DFT results

## 4H-SiC, carbon–vacancy complex (C(Si)–V(Si)), at two h-type Si lattice sites, spin moment 1 μB in the +1 charge state and 0 μB in the 0 charge state
HISS results
remark: the same atoms are lower as another defect; may be a broken-symmetry spin state; the spin is unsure; the carrier changes its orbital on the way; from an extrapolated curve; such barriers missed their lab check, and real ones can be far lower
classical barrier for electron capture at charge state +1 (configuration-coordinate diagram): 0.20 eV

## monoclinic HfO2 (P2_1/c, monoclinic), carbon–copper complex (C(O)–Cu(i)), charge 0, spin 1/2, on the O site with 4 Hf at a mean 2.20 Å, about C1 symmetry, nucleus: O with 4 Hf at 2.11 to 2.27 Å, 2.73 Å from the atom with the most spin
HSE results
¹⁷O Fermi contact term: -8.16 MHz
axial component of the ¹⁷O hyperfine tensor, (A∥ − A_iso)/2: -2.74 MHz
quadrupolar coupling constant χ of oxygen-17: 0.73 MHz
η_EFG: 0.68
spin density integrated over the atom's Voronoi cell: 0.017 electrons
integrated s spin density inside the atomic PAW sphere: 0.001 electrons

## pristine Rh(111), ordered monolayer of the carboxylic acid C12H24O2 (R-COOH → RCOO* + ½ H2, R = undecyl), molecules packed at 5.36 per nm², 1 to a cell
BEEF-vdW on rev-vdW-DF2 geometries results
remark: this kind of calculation missed its lab check; such changes were mostly too negative
WF shift vs. uncoated substrate: -1.54 eV

## the 180° domain wall on (11-20) in wurtzite Al0.667Lu0.333N, the armchair inversion boundary, one random arrangement of 240 sites
PBEsol on r2SCAN+rVV10 geometries results
remark: not checked against measurements
domain wall energy: 219 mJ/m²
mean ΔE_DW,mig (flat wall, single step): 152 mJ/m²

## dissociation of adsorbed AlH(CH3)2 into adsorbed Al(CH3)2 and adsorbed H on the Al-terminated (100) surface of RuAl precovered with 3.1 cyclopentadienyl (Cp) per nm², lateral cell area: 1.61 nm²
harmonic transition-state theory on r2SCAN+rVV10//rev-vdW-DF2 results
remark: the same calculation in rev-vdW-DF2 missed its lab check on clean surfaces' barriers; any barrier to entering the layer is left out
common logarithm of the reaction probability per surface collision from the gas phase at 300 °C, layer blocking not included: -4.4

## wurtzite ZnO (P6_3mc, hexagonal), zinc-site antimony (Sb(Zn)), 1×10²⁰ defects per cm³ in the +2 charge state, 1 unpaired spin each, without phonon-carrier scattering, isotropic average
r2SCAN + T-matrix and Boltzmann transport results
remark: this method missed its lab check on dopants that give free carriers; the defect's scattering is probably a little low; leaves out scattering by the defect's spin or reorientation
κ_L at 200 K: 23.5 W/(m K)
κ_L at 400 K: 15.6 W/(m K)
κ_L at 600 K: 11.4 W/(m K)

## In-Zn-O in the amorphous phase (In:Zn at. ratio 1:5), Zn atom (bonded to 4 O; 3.55 Å from the defect) at an O vacancy holding two H (charge +2; as one H on metal and a hydroxyl; the missing O was bonded to 4 Zn; nearest metals Zn at 1.7 Å, Zn at 2.0 Å, Zn at 2.2 Å, Zn at 2.6 Å and In at 3.1 Å)
HSE06 on r2SCAN geometries results
remark: such values missed their lab check; a learned potential made the glass; includes a lasting rearrangement of the glass
⁶⁷Zn quadrupolar coupling constant C_Q: -55.0 MHz

## heavily sulfur-doped 4H-SiC (P6_3mc) with 1.56% silicon-site substitution (7.6×10²⁰ cm⁻³), periodic array of neutral dopants, hexagonal site beside 4 C, at the undoped r2SCAN lattice, site symmetry m, no SOC
LAK on r2SCAN geometries results
remark: not checked against measurements; another form is close in energy, and other methods may prefer it
doping-induced energy shift of the bottom level of the split CB edge manifold: -0.214 eV
unfolding weight of the lowest-energy CBM sublevel: 10 %
dopant-induced shift of the second-lowest CBM sublevel: -0.021 eV
spectral weight carried by the second-lowest level arising from the conduction-band-edge splitting: 50 %
energy shift upon doping of the third-lowest level of the split conduction band minimum: 0.065 eV
spectral weight of the third-lowest level into which the conduction band edge splits: 18 %

## diamond-cubic Ge, gallium-vacancy complex (Ga(Ge)–V(Ge)), at the measured lattice, charge -2, spin 1/2, about Cs symmetry, nucleus: Ge with 4 Ge at 2.45 Å, 4.29 Å from the atom with the most spin, mean of 2 alike
PBEsol on HSE06 geometries results
remark: probably depends on the cell's size; sensitive to the k-mesh; the isotropic part lacks core polarization
isotropic ⁷³Ge hyperfine constant: -3.70 MHz
anisotropic ⁷³Ge hyperfine coupling constant b (A∥ = a + 2b): -0.99 MHz

## nitrogen substituting for oxygen near the interface of amorphous HfO2 on amorphous In3GaZn2O8, mixed Ga/In/Zn coordination (1/2/1), 6.4 Å inside a-In3GaZn2O8 from interface 1
HISS results
remark: one site in one model; a metastable level in HSE06; the glass itself may hold the carrier; includes a wider rearrangement of the stack; the same calculation in HSE06 missed its lab check
+2/+1 CTL referenced to the VBM of amorphous In3GaZn2O8: 3.04 eV
+2/0 CTL referenced to the VBM of amorphous In3GaZn2O8: 2.48 eV

## [Ge(H2PO4)2(OH)3]⁻ anion in water, trigonal bipyramidal, singlet, ligand bound by 2 phosphoryl O, protonated at phosphoryl O ×4; ligand, in any protonation state: phosphate
B3LYP-D4/C-PCM with no outer waters results
highest harmonic vibrational frequency: 3784 cm^-1

## cubic GaP, gallium-site arsenic (As(Ga)), charge -1, spin 1/2, about C3v symmetry, nucleus: Ga with 4 P at 2.35 to 2.37 Å, 3.14 Å from the atom with the most spin, mean of 3 alike
PBEsol on HSE06 geometries results
remark: a mean over unlike nuclei or directions
spin density integrated over the atom's Voronoi cell: 0.012 electrons

## the reaction CH3* → CH2* + H* on Co/Si-terminated CoSi(100) precovered with 6.8 CH3 per nm², 1.17 nm² cell
r2SCAN+rVV10//rev-vdW-DF2 results
remark: not checked against measurements; the layer rearranges into a higher form than its reference, and a lower one may exist; the slab's lower magnetic state isn't used
reaction energy for separately adsorbed reactants and products: 0.31 eV

## Bi3SbTe6 (R-3m), As on Te's site, an ordered alloy, on the 6c site with 3 Bi neighbours at a mean 3.07 Å
DD-RSH-CAM results
remark: this method missed its lab check
highest stable defect charge state: 0.00 e
lowest stable net charge: -1 e

## single F-for-O substitution in an amorphous oxide with cation composition In:Ga:Zn = 10:1:1
HISS results
remark: a learned potential made the glass; not checked against measurements; the sites that gave a value needn't be typical; some of the neutral vacancies are shallow in r2SCAN, and may ionise in a larger cell
standard deviation over sites of the Fermi level, counted upwards from the conduction band minimum, at which the ion takes two electrons and parts into a neutral O vacancy and a distant ion (charge +1): 0.36 eV

## (01-12)-oriented InF3 surface, ligand transfer F* + TiCl4 → Cl* + TiFCl3, which hands Cl to a top In atom (originally bonded to 6 F; already with 2 Cl in place of as many F), A = 1.17 nm² per surface cell
RPBE//r2SCAN+rVV10 results
remark: r2SCAN+rVV10 missed its lab check on barriers; a higher saddle may lie on the way; a lower path may exist; no saddle was found; the ligand ends on another atom
maximum energy climb along the path through desorption, from any state to a later one: 0.09 eV